Computed values

When In on Be's site in wurtzite BeO (P63mc) (charge -1, no free-carrier scattering, 1e20 defects/cm³) is calculated with PBEsol (partly with r²SCAN force constants) + T-matrix and Boltzmann transport (remark: the same calculation in r2SCAN missed its lab check on dopants that give free carriers; the defect's scattering is probably a little low; from a small supercell, whose images affect the defect strongly), the average rate of phonon scattering by defects at 3 THz is 500 ns⁻¹, the average rate of phonon scattering by defects at 4 THz is 330 ns⁻¹, the average rate of phonon scattering by defects at 6 THz is 82 ns⁻¹, the average rate of phonon scattering by defects at 8 THz is 150 ns⁻¹, the average rate of phonon scattering by defects at 12 THz is 200 ns⁻¹ and the average rate of phonon scattering by defects at 16 THz is 220 ns⁻¹.